Relaxed structures from a DFT study of the reaction Ge-Se + HF → Ge-F + H-Se of one molecule with one Ge-Se bond in amorphous GeSe

They can include metastable forms, forms that only their symmetry keeps from distorting, and reference structures, such as a clean host or a free molecule. Many lattices were held, and may come from another functional. Learned potentials proposed many of the starting structures, and made any amorphous part.

A cell of the film with the gas or its products, at a minimum along the reaction's path (1 F, 52 Ge, 1 H and 52 Se atoms), relaxed in r2SCAN+rVV10:
106
Lattice="14.1155 0.3093 -0.1191 0.3107 13.9028 0.3472 -0.1155 0.3459 13.9422" pbc="T T T"
Ge 12.958 8.327 0.467
Ge 9.593 7.237 0.724
Ge 11.001 2.423 0.77
Se 0.499 10.903 0.806
Se 4.326 5.162 0.888
Se 11.728 6.279 1.014
Se 6.673 0.824 1.128
Se 0.949 7.268 1.442
Ge 5.37 11.648 1.479
Ge 13.279 2.466 1.736
Ge 7.15 3.673 1.947
Se 7.674 6.231 1.864
Se 9.487 9.307 1.937
Ge 1.72 13.593 1.991
Ge 3.914 9.676 2.058
Ge 10.07 12.812 2.062
Se 3.003 1.577 2.29
Ge 11.792 9.576 2.278
Se 0.413 4.095 2.44
Ge 1.474 9.395 2.422
Ge 9.423 2.804 2.581
Se 12.165 11.781 2.958
Ge 6.701 12.995 3.191
Se 4.7 7.768 3.286
Se 13.604 0.856 3.487
Se 9.928 0.72 3.611
Ge 5.411 2.885 3.682
Se 10.631 4.408 3.877
Se 3.009 12.047 3.947
Ge 2.108 2.907 4.21
Ge 4.568 14.003 4.184
Se 12.465 8.198 4.256
Se 3.845 4.581 4.422
F 9.359 11.84 4.512
H 9.27 12.797 4.561
Ge 0.458 9.093 4.736
Se 7.284 9.993 4.704
Ge 13.944 2.588 5.266
Se 7.171 3.484 5.26
Ge 5.475 8.594 5.377
Ge 11.353 2.972 5.704
Se 9.07 7.109 5.81
Ge 10.687 9.354 5.846
Se 1.897 7.591 5.87
Se 14.092 11.347 5.876
Ge 7.731 1.041 6.007
Se 3.687 1.142 5.951
Ge 2.245 11.725 6.191
Ge 6.687 6.857 6.719
Ge 3.943 10.011 6.798
Ge 7.577 10.813 6.917
Se 0 0.446 7.135
Ge 5.919 4.473 7.13
Se 12.147 5 7.125
Se 5.475 11.842 7.325
Se 9.401 12.382 7.279
Se 9.57 2.245 7.383
Se 2.288 4.854 7.696
Ge 10.003 6.006 7.75
Se 12.02 9.057 7.908
Ge 2.739 13.588 7.854
Ge 0.726 6.783 7.978
Ge 8.326 4.223 8.051
Se 6.456 0.683 8.252
Ge 8.208 9.32 8.792
Se 6.377 7.765 8.968
Ge 13.885 1.882 9.209
Ge 10.309 7.995 9.181
Ge 3.208 9.724 9.202
Ge 8.425 13.019 9.364
Ge 12.271 3.894 9.55
Se 1.07 10.962 9.547
Ge 5.554 2.737 9.787
Ge 1.995 4.154 9.909
Ge 11.991 12.477 10.022
Se 2.049 1.822 10.107
Se 2.3 7.724 10.214
Se 7.714 4.148 10.401
Se 14.021 5.296 10.64
Se 8.149 10.962 10.572
Se 10.094 14.2 10.587
Se 4.534 11.109 10.675
Se 13.618 14.053 11.095
Se 3.971 4.719 11.2
Ge 0.688 9.24 11.32
Ge 2.429 12.51 11.267
Se 5.681 0.886 11.424
Ge 11 7.076 11.397
Ge 12.443 9.108 11.921
Ge 8.706 2.857 12.224
Se 11.817 11.378 12.239
Ge 5.674 9.5 12.347
Se 8.918 7.94 12.398
Se 10.698 4.078 12.738
Ge 1.894 10.668 12.945
Ge 8.881 14.187 12.899
Ge 3.301 3.835 13.403
Ge 4.681 1.56 13.506
Se 6.829 3.938 13.456
Ge 6.189 6.436 13.586
Se 3.565 9.045 13.72
Se 0.182 1.79 13.775
Ge 0.767 4.24 13.767
Se 6.793 11.081 13.891
Se 3.654 13.354 14.099
Se 11.194 14.428 14.176

A cell of the film with the gas or its products, at a minimum along the reaction's path (1 F, 52 Ge, 1 H and 52 Se atoms), relaxed in r2SCAN+rVV10:
106
Lattice="14.1155 0.3093 -0.1191 0.3107 13.9028 0.3472 -0.1155 0.3459 13.9422" pbc="T T T"
Ge 12.978 8.123 0.385
Ge 9.562 7.267 0.564
Se 10.737 13.656 0.604
Se 4.208 5.24 0.84
Se 0.525 10.802 0.821
Se 11.612 6.148 0.923
Se 6.689 0.771 1.013
Ge 10.861 1.975 0.996
Se 0.975 7.086 1.351
Ge 5.433 11.581 1.444
Ge 13.221 2.154 1.738
Se 7.481 6.536 1.684
Se 9.556 9.334 1.784
Ge 7.212 4.107 1.857
Ge 3.903 9.672 2.069
Ge 11.867 9.361 2.211
Ge 1.876 13.349 2.206
Se 14.146 4.233 2.313
Se 2.902 1.615 2.366
Ge 1.491 9.219 2.362
Ge 9.298 3.017 2.554
Ge 10.041 12.512 2.829
Se 12.273 11.499 3.044
Ge 6.842 12.93 3.12
Se 4.734 7.786 3.324
F 8.261 1.809 3.407
Se 13.785 0.676 3.552
Ge 5.551 3.231 3.586
Ge 4.822 0.783 3.65
Se 3.235 11.892 3.856
Se 10.503 4.389 4.015
Se 12.525 8.014 4.236
Se 3.745 4.629 4.325
Se 10.948 14.102 4.538
Ge 2.372 2.666 4.578
H 9.249 0.394 4.686
Ge 0.517 8.968 4.695
Se 7.452 10.072 4.659
Ge 13.999 2.655 5.077
Ge 5.583 8.691 5.337
Se 7.064 3.544 5.416
Ge 11.337 2.855 5.74
Ge 10.784 9.331 5.723
Se 9.112 7.133 5.781
Se 14.186 11.229 5.849
Se 1.971 7.51 5.862
Se 3.858 1.215 5.985
Ge 2.306 11.725 6.03
Ge 7.646 1.089 6.146
Ge 6.737 6.933 6.699
Ge 4.02 10.075 6.754
Ge 7.65 10.85 6.9
Se 0.069 0.523 7.069
Se 12.143 4.93 7.171
Se 9.432 12.432 7.231
Ge 5.867 4.624 7.254
Se 5.55 11.869 7.321
Se 9.514 2.265 7.463
Se 2.235 4.764 7.699
Ge 10.02 6.008 7.729
Ge 2.732 13.568 7.746
Se 12.053 9.087 7.839
Ge 0.75 6.765 7.959
Ge 8.298 4.272 8.119
Se 6.452 0.683 8.341
Ge 8.265 9.327 8.763
Se 6.43 7.796 8.963
Ge 10.365 8.001 9.12
Ge 3.228 9.739 9.146
Ge 13.871 1.835 9.198
Ge 8.466 13.012 9.362
Se 1.054 10.925 9.5
Ge 12.238 3.839 9.578
Ge 5.509 2.862 9.838
Ge 1.933 4.092 9.918
Ge 11.903 12.415 10.033
Se 2.361 7.704 10.143
Se 2.019 1.763 10.151
Se 7.729 4.155 10.494
Se 8.177 10.946 10.54
Se 4.496 11.164 10.636
Se 13.983 5.257 10.661
Se 10.053 14.117 10.716
Se 13.596 13.971 11.053
Se 3.9 4.687 11.228
Ge 2.31 12.496 11.224
Ge 10.98 6.976 11.318
Ge 0.7 9.171 11.265
Se 5.502 0.936 11.395
Ge 12.456 8.991 11.856
Se 8.873 7.881 12.247
Ge 5.635 9.512 12.226
Se 11.837 11.251 12.238
Ge 8.561 2.726 12.329
Ge 1.867 10.625 12.906
Se 10.644 3.681 12.955
Ge 8.425 14.076 13.024
Ge 5.959 6.462 13.369
Ge 4.567 1.526 13.535
Ge 3.147 3.821 13.456
Se 6.675 3.97 13.487
Se 3.579 9.055 13.652
Se 0.1 1.687 13.759
Se 6.83 10.992 13.838
Ge 0.557 4.151 13.852
Se 3.675 13.252 14.133

A cell of the film after the reaction (1 F, 52 Ge, 1 H and 52 Se atoms), relaxed in r2SCAN+rVV10:
106
Lattice="14.1155 0.3093 -0.1191 0.3107 13.9028 0.3472 -0.1155 0.3459 13.9422" pbc="T T T"
Ge 12.958 8.146 0.418
Ge 9.543 7.266 0.587
Se 10.738 13.685 0.637
Se 4.215 5.224 0.845
Se 0.501 10.816 0.848
Se 11.599 6.158 0.948
Se 6.687 0.787 1.021
Ge 10.897 2.022 0.97
Se 0.955 7.107 1.38
Ge 5.433 11.584 1.456
Ge 13.246 2.185 1.736
Se 7.462 6.533 1.697
Ge 7.187 4.103 1.837
Se 9.531 9.337 1.805
Ge 3.893 9.694 2.106
Ge 1.874 13.385 2.242
Ge 11.838 9.366 2.258
Se 2.925 1.63 2.373
Se 0.073 3.954 2.402
Ge 1.477 9.24 2.383
Ge 9.321 3.087 2.499
Ge 9.96 12.5 2.804
Se 12.203 11.519 3.09
Ge 6.856 12.928 3.116
F 8.396 1.763 3.324
Se 4.719 7.796 3.343
Se 13.794 0.728 3.566
Ge 5.593 3.197 3.599
Ge 4.83 0.759 3.66
Se 3.237 11.908 3.886
Se 10.557 4.386 4.003
Se 12.509 8.02 4.269
Se 3.811 4.614 4.358
Ge 2.411 2.668 4.593
Se 10.676 14.171 4.571
Ge 0.505 8.981 4.714
Se 7.433 10.067 4.69
Ge 14.035 2.71 5.083
H 11.77 13.328 5.09
Se 7.169 3.52 5.354
Ge 5.571 8.672 5.369
Ge 11.367 2.837 5.729
Se 9.105 7.114 5.797
Ge 10.751 9.314 5.756
Se 1.961 7.523 5.874
Se 14.184 11.242 5.875
Se 3.881 1.207 5.998
Ge 7.816 0.962 6.059
Ge 2.313 11.727 6.06
Ge 6.73 6.9 6.717
Ge 4.005 10.058 6.787
Ge 7.631 10.831 6.933
Se 0.087 0.552 7.065
Ge 5.908 4.543 7.179
Se 12.16 4.93 7.159
Se 9.408 12.427 7.267
Se 5.537 11.852 7.364
Se 9.577 2.22 7.454
Se 2.253 4.782 7.702
Ge 10.025 5.975 7.734
Ge 2.743 13.581 7.766
Se 12.028 9.081 7.869
Ge 0.735 6.755 7.961
Ge 8.324 4.211 8.092
Se 6.487 0.674 8.29
Ge 8.253 9.303 8.791
Se 6.417 7.77 8.976
Ge 10.351 7.968 9.142
Ge 13.868 1.846 9.197
Ge 3.202 9.734 9.174
Ge 8.437 13.002 9.41
Se 1.041 10.934 9.531
Ge 12.242 3.848 9.562
Ge 5.534 2.774 9.791
Ge 1.946 4.104 9.922
Ge 11.892 12.42 10.047
Se 2.012 1.775 10.156
Se 2.33 7.703 10.166
Se 7.734 4.096 10.458
Se 13.983 5.266 10.645
Se 8.165 10.922 10.57
Se 4.479 11.154 10.662
Se 10.039 14.111 10.74
Se 13.585 13.984 11.052
Se 3.914 4.679 11.221
Ge 0.681 9.177 11.291
Ge 2.31 12.5 11.256
Se 5.521 0.879 11.389
Ge 10.979 6.972 11.352
Ge 12.436 9.006 11.883
Ge 8.592 2.721 12.313
Se 8.858 7.858 12.266
Ge 5.616 9.502 12.252
Se 11.834 11.272 12.258
Se 10.701 3.657 12.888
Ge 1.848 10.631 12.933
Ge 8.431 14.083 13.046
Ge 3.167 3.812 13.436
Ge 5.95 6.472 13.371
Ge 4.582 1.516 13.518
Se 6.706 3.985 13.457
Se 3.563 9.066 13.688
Se 0.13 1.673 13.768
Ge 0.584 4.14 13.821
Se 6.824 10.984 13.852
Se 3.676 13.26 14.153
